Calculated properties

Task: estimate the r²SCAN+rVV10 result for indium tin sulfide (InSnS2) (P-1).
Answer: average Bader volume of In 21.2 Å3, average Bader volume of Sn 24.7 Å3 and average Bader volume of S 27.8 Å3